Relaxed structures from a DFT study of cyclo[C(CH2CH3)CH2CH2CHCH] adsorbed on Al-terminated NiAl(100)

They can include metastable forms and reference structures, such as a clean host or a free molecule. Learned potentials proposed many of the starting structures, and made any amorphous part.

A slab (Al48C7H11Ni36), relaxed in rev-vdW-DF2 with the first 48 atoms held:
102
Lattice="10.3862 0 0 -3.9947 9.5872 0 0 0 27.5" pbc="T T F"
Al 1.997 0.4 6
Al 5.992 1.198 6
Al -0.399 1.997 6
Al 3.595 2.796 6
Al 7.59 3.595 6
Al 1.198 4.394 6
Al 5.193 5.193 6
Al -1.198 5.992 6
Al 2.796 6.791 6
Al 6.791 7.59 6
Al 0.399 8.389 6
Al 4.394 9.188 6
Ni 0 0 7.44
Ni 3.995 0.799 7.44
Ni 7.989 1.598 7.44
Ni 1.598 2.397 7.44
Ni 5.593 3.196 7.44
Ni -0.799 3.995 7.44
Ni 3.196 4.794 7.44
Ni 7.19 5.593 7.44
Ni 0.799 6.392 7.44
Ni 4.794 7.19 7.44
Ni -1.598 7.989 7.44
Ni 2.397 8.788 7.44
Al 1.997 0.4 8.881
Al 5.992 1.198 8.881
Al -0.399 1.997 8.881
Al 3.595 2.796 8.881
Al 7.59 3.595 8.881
Al 1.198 4.394 8.881
Al 5.193 5.193 8.881
Al -1.198 5.992 8.881
Al 2.796 6.791 8.881
Al 6.791 7.59 8.881
Al 0.399 8.389 8.881
Al 4.394 9.188 8.881
Ni 0 0 10.321
Ni 3.995 0.799 10.321
Ni 7.989 1.598 10.321
Ni 1.598 2.397 10.321
Ni 5.593 3.196 10.321
Ni -0.799 3.995 10.321
Ni 3.196 4.794 10.321
Ni 7.19 5.593 10.321
Ni 0.799 6.392 10.321
Ni 4.794 7.19 10.321
Ni -1.598 7.989 10.321
Ni 2.397 8.788 10.321
Al 5.2 5.19 11.735
Al 2.007 0.422 11.762
Al 5.988 1.169 11.79
Al -0.382 2.01 11.756
Al 3.602 2.79 11.78
Al 7.597 3.59 11.771
Al 1.192 4.402 11.776
Al -1.183 5.999 11.771
Al 2.787 6.801 11.778
Al 6.769 7.578 11.753
Al 0.401 8.402 11.788
Al 4.372 9.17 11.761
Ni 8.034 1.575 13.171
Ni 3.193 4.806 13.176
Ni 7.213 5.59 13.215
Ni -1.664 8.026 13.191
Ni 6.377 9.575 13.152
Ni 3.977 0.853 13.33
Ni 1.626 2.45 13.263
Ni 5.586 3.165 13.274
Ni -0.772 4.001 13.28
Ni 0.846 6.383 13.294
Ni 4.738 7.186 13.284
Ni 2.408 8.701 13.359
Al 5.22 5.189 14.476
Al 1.941 0.414 14.594
Al 6.047 1.179 14.603
Al -0.384 1.962 14.589
Al 7.617 3.562 14.595
Al -1.22 6.03 14.584
Al 6.767 7.598 14.599
Al 0.328 8.394 14.568
Al 4.431 9.21 14.61
Al 3.593 2.845 14.749
Al 1.167 4.389 14.727
Al 2.814 6.722 14.836
H 5.235 4.739 16.394
C 3.279 3.629 16.607
C 2.02 4.566 16.551
C 2.539 6.02 16.777
H 0.587 6.979 16.932
H 2.364 8.84 17.149
C 4.42 4.5 17.16
H 3.087 2.79 17.296
H 1.316 4.3 17.366
C 1.509 6.864 17.539
C 3.805 5.814 17.633
H 4.523 6.652 17.605
H 5.028 3.992 17.927
C 2 8.236 17.998
H 1.189 6.282 18.431
H 1.194 8.804 18.488
H 3.492 5.69 18.691
H 2.829 8.147 18.715

A slab (Al48C7H11Ni36), relaxed in rev-vdW-DF2 with the first 48 atoms held:
102
Lattice="10.3862 0 0 -3.9947 9.5872 0 0 0 27.5" pbc="T T F"
Al 1.997 0.4 6
Al 5.992 1.198 6
Al -0.399 1.997 6
Al 3.595 2.796 6
Al 7.59 3.595 6
Al 1.198 4.394 6
Al 5.193 5.193 6
Al -1.198 5.992 6
Al 2.796 6.791 6
Al 6.791 7.59 6
Al 0.399 8.389 6
Al 4.394 9.188 6
Ni 0 0 7.44
Ni 3.995 0.799 7.44
Ni 7.989 1.598 7.44
Ni 1.598 2.397 7.44
Ni 5.593 3.196 7.44
Ni -0.799 3.995 7.44
Ni 3.196 4.794 7.44
Ni 7.19 5.593 7.44
Ni 0.799 6.392 7.44
Ni 4.794 7.19 7.44
Ni -1.598 7.989 7.44
Ni 2.397 8.788 7.44
Al 1.997 0.4 8.881
Al 5.992 1.198 8.881
Al -0.399 1.997 8.881
Al 3.595 2.796 8.881
Al 7.59 3.595 8.881
Al 1.198 4.394 8.881
Al 5.193 5.193 8.881
Al -1.198 5.992 8.881
Al 2.796 6.791 8.881
Al 6.791 7.59 8.881
Al 0.399 8.389 8.881
Al 4.394 9.188 8.881
Ni 0 0 10.321
Ni 3.995 0.799 10.321
Ni 7.989 1.598 10.321
Ni 1.598 2.397 10.321
Ni 5.593 3.196 10.321
Ni -0.799 3.995 10.321
Ni 3.196 4.794 10.321
Ni 7.19 5.593 10.321
Ni 0.799 6.392 10.321
Ni 4.794 7.19 10.321
Ni -1.598 7.989 10.321
Ni 2.397 8.788 10.321
Al 5.981 1.208 11.739
Al 1.978 0.383 11.791
Al -0.404 1.972 11.758
Al 3.593 2.796 11.777
Al 7.588 3.572 11.751
Al 1.207 4.416 11.756
Al 5.195 5.208 11.771
Al -1.179 6.012 11.762
Al 2.801 6.786 11.774
Al 6.807 7.596 11.789
Al 0.383 8.392 11.784
Al 4.401 9.185 11.774
Ni 1.566 2.425 13.168
Ni 5.588 3.231 13.233
Ni -0.799 3.975 13.154
Ni 7.253 5.548 13.176
Ni 2.39 8.791 13.168
Ni 3.966 0.767 13.301
Ni 8.006 1.562 13.266
Ni 3.206 4.816 13.28
Ni 0.829 6.439 13.272
Ni 4.766 7.228 13.266
Ni 6.318 9.561 13.335
Ni -1.542 7.994 13.352
Al 5.985 1.226 14.478
Al 1.945 0.444 14.611
Al -0.391 2.033 14.611
Al 3.56 2.808 14.6
Al 7.616 3.583 14.601
Al 1.169 4.389 14.582
Al 5.247 5.211 14.604
Al -1.166 5.942 14.59
Al 6.808 7.523 14.586
Al 2.802 6.758 14.71
Al 0.469 8.405 14.8
Al 4.331 9.19 14.773
H 5.622 1.028 16.431
C 2.667 7.603 16.533
C 1.308 8.388 16.697
C 3.799 8.657 16.67
H 4.709 8.193 17.091
H -1.565 8.302 17.093
C 5.731 0.201 17.208
H 2.744 6.851 17.344
H 0.286 6.621 17.407
C 7.202 0.116 17.621
H 7.704 1.099 17.602
C 0.424 7.669 17.735
H 5.073 0.592 18.002
C -0.943 8.293 18.004
H -0.863 9.333 18.356
H 0.987 7.603 18.69
H 3.258 9.331 18.662
H -1.492 7.726 18.771

A slab (Al48C7H11Ni36), relaxed in rev-vdW-DF2 with the first 48 atoms held:
102
Lattice="10.3862 0 0 -3.9947 9.5872 0 0 0 27.5" pbc="T T F"
Al 1.997 0.4 6
Al 5.992 1.198 6
Al -0.399 1.997 6
Al 3.595 2.796 6
Al 7.59 3.595 6
Al 1.198 4.394 6
Al 5.193 5.193 6
Al -1.198 5.992 6
Al 2.796 6.791 6
Al 6.791 7.59 6
Al 0.399 8.389 6
Al 4.394 9.188 6
Ni 0 0 7.44
Ni 3.995 0.799 7.44
Ni 7.989 1.598 7.44
Ni 1.598 2.397 7.44
Ni 5.593 3.196 7.44
Ni -0.799 3.995 7.44
Ni 3.196 4.794 7.44
Ni 7.19 5.593 7.44
Ni 0.799 6.392 7.44
Ni 4.794 7.19 7.44
Ni -1.598 7.989 7.44
Ni 2.397 8.788 7.44
Al 1.997 0.4 8.881
Al 5.992 1.198 8.881
Al -0.399 1.997 8.881
Al 3.595 2.796 8.881
Al 7.59 3.595 8.881
Al 1.198 4.394 8.881
Al 5.193 5.193 8.881
Al -1.198 5.992 8.881
Al 2.796 6.791 8.881
Al 6.791 7.59 8.881
Al 0.399 8.389 8.881
Al 4.394 9.188 8.881
Ni 0 0 10.321
Ni 3.995 0.799 10.321
Ni 7.989 1.598 10.321
Ni 1.598 2.397 10.321
Ni 5.593 3.196 10.321
Ni -0.799 3.995 10.321
Ni 3.196 4.794 10.321
Ni 7.19 5.593 10.321
Ni 0.799 6.392 10.321
Ni 4.794 7.19 10.321
Ni -1.598 7.989 10.321
Ni 2.397 8.788 10.321
Al 2.011 0.394 11.736
Al 6.007 1.207 11.772
Al -0.406 2.006 11.773
Al 3.577 2.785 11.753
Al 7.59 3.612 11.793
Al 1.176 4.379 11.758
Al 5.202 5.216 11.76
Al -1.208 5.965 11.795
Al 2.81 6.806 11.756
Al 6.801 7.576 11.783
Al 0.403 8.386 11.775
Al 4.387 9.193 11.773
Ni 0.004 0.003 13.159
Ni 4.032 0.803 13.233
Ni 5.533 3.235 13.181
Ni 3.173 4.783 13.158
Ni 0.83 6.367 13.17
Ni 8.035 1.592 13.274
Ni 1.556 2.399 13.266
Ni -0.795 3.916 13.34
Ni 4.822 7.235 13.262
Ni -1.604 7.948 13.289
Ni 2.414 8.809 13.279
Ni 7.172 5.641 13.352
Al 2.025 0.401 14.47
Al 5.989 1.255 14.608
Al 3.574 2.81 14.599
Al 7.525 3.59 14.602
Al 1.225 4.414 14.613
Al 5.132 5.206 14.581
Al -1.147 5.961 14.629
Al 2.801 6.763 14.577
Al 0.426 8.356 14.6
Al 4.365 9.178 14.707
Al -0.371 1.933 14.784
Al 6.782 7.664 14.767
H -2.004 9.525 16.404
C 5.198 9.358 16.533
C 9.744 1.215 16.682
C 6.439 8.4 16.667
H 8.98 1.88 17.123
H 5.304 6.643 17.231
C -2.807 9.309 17.186
H 4.464 9.141 17.332
C 0.568 1.054 17.614
H 1.29 1.889 17.58
H 7.025 6.521 17.593
C 6.166 7.218 17.624
H -2.19 8.829 17.965
H 0.223 0.962 18.66
C 5.882 7.582 19.087
H 5.006 8.238 19.184
H 6.738 8.097 19.55
H 5.686 6.674 19.676

A slab (Al48C7H11Ni36), relaxed in rev-vdW-DF2 with the first 48 atoms held:
102
Lattice="10.3862 0 0 -3.9947 9.5872 0 0 0 27.5" pbc="T T F"
Al 1.997 0.4 6
Al 5.992 1.198 6
Al -0.399 1.997 6
Al 3.595 2.796 6
Al 7.59 3.595 6
Al 1.198 4.394 6
Al 5.193 5.193 6
Al -1.198 5.992 6
Al 2.796 6.791 6
Al 6.791 7.59 6
Al 0.399 8.389 6
Al 4.394 9.188 6
Ni 0 0 7.44
Ni 3.995 0.799 7.44
Ni 7.989 1.598 7.44
Ni 1.598 2.397 7.44
Ni 5.593 3.196 7.44
Ni -0.799 3.995 7.44
Ni 3.196 4.794 7.44
Ni 7.19 5.593 7.44
Ni 0.799 6.392 7.44
Ni 4.794 7.19 7.44
Ni -1.598 7.989 7.44
Ni 2.397 8.788 7.44
Al 1.997 0.4 8.881
Al 5.992 1.198 8.881
Al -0.399 1.997 8.881
Al 3.595 2.796 8.881
Al 7.59 3.595 8.881
Al 1.198 4.394 8.881
Al 5.193 5.193 8.881
Al -1.198 5.992 8.881
Al 2.796 6.791 8.881
Al 6.791 7.59 8.881
Al 0.399 8.389 8.881
Al 4.394 9.188 8.881
Ni 0 0 10.321
Ni 3.995 0.799 10.321
Ni 7.989 1.598 10.321
Ni 1.598 2.397 10.321
Ni 5.593 3.196 10.321
Ni -0.799 3.995 10.321
Ni 3.196 4.794 10.321
Ni 7.19 5.593 10.321
Ni 0.799 6.392 10.321
Ni 4.794 7.19 10.321
Ni -1.598 7.989 10.321
Ni 2.397 8.788 10.321
Al 6 1.221 11.749
Al -1.186 5.986 11.733
Al 1.98 0.385 11.758
Al -0.408 1.971 11.79
Al 3.608 2.812 11.754
Al 7.599 3.581 11.782
Al 1.2 4.392 11.773
Al 5.184 5.198 11.774
Al 2.81 6.8 11.77
Al 6.785 7.592 11.773
Al 0.381 8.38 11.755
Al 4.396 9.202 11.79
Ni 3.978 0.795 13.185
Ni 1.62 2.373 13.154
Ni 7.19 5.582 13.167
Ni 0.837 6.393 13.232
Ni 2.342 8.825 13.179
Ni 7.988 1.648 13.342
Ni 5.622 3.245 13.27
Ni -0.814 3.949 13.293
Ni 3.209 4.83 13.281
Ni 4.837 7.178 13.275
Ni -1.64 7.993 13.262
Ni 6.4 9.511 13.325
Al 5.951 1.214 14.532
Al -1.176 5.993 14.457
Al 2.021 0.422 14.618
Al -0.34 1.962 14.635
Al 3.58 2.785 14.554
Al 1.218 4.359 14.596
Al 2.792 6.855 14.617
Al 0.377 8.396 14.599
Al 4.34 9.182 14.596
Al 5.166 5.18 14.725
Al 7.584 3.657 14.798
Al 6.817 7.531 14.77
H -1.188 5.617 16.372
C 6.019 5.368 16.55
C 7.281 4.432 16.702
C 6.547 6.827 16.67
H 6.116 1.686 16.88
H 5.771 7.482 17.103
C -1.973 5.388 17.164
H 5.303 5.154 17.369
H 4.98 2.91 17.497
C -2.624 6.701 17.596
H -1.923 7.553 17.561
C 5.939 2.411 17.704
C 7.097 3.391 17.83
H 8.035 2.817 17.943
H -1.328 4.933 17.936
H 5.824 1.808 18.617
H 7.427 6.598 18.646
H 6.963 3.946 18.782
